First-principles data

compound	case	theory	remark	result
gaseous Fe(O2CH)	name: (formato)iron	ωB97X-D3(BJ)	a ground state's spin is unsure	center-to-ligand d_min(Fe–O) 2.095 Å; longest Fe–O distance from the central atom to a ligand 2.100 Å; O–Fe–O angle 63 deg
gaseous Fe(acac)3	acac: acetylacetonato	PBE0-D3(BJ)	a ground state's spin is unsure	shortest Fe-O distance, centre to ligand 2.007 Å; longest Fe–O coordination distance at the Fe center 2.017 Å; IAO charge on the central Fe 1.85 e; q_Bader(Fe), central atom 2.00 e